Simulation summary

r2SCANh predicts that CdGa20P20S (P3, no. 143) has a computed electronic band gap Eg with SOC included of 2.25 eV, a ρ of 4.19 g/cm3 and an E_compound − E_competing phases of 21 meV atom⁻¹.
r2SCAN+U+rVV10 gives AlMoF6 (R32, no. 155) a ρ of 4.16 g/cm3 and an E_compound − E_competing phases of 12 meV atom⁻¹.